DFT results

1. AuScO2 [R-3m], (0001)-plane biaxial strain: +2%: DFT-HSE06 computed energy gap 3.10 eV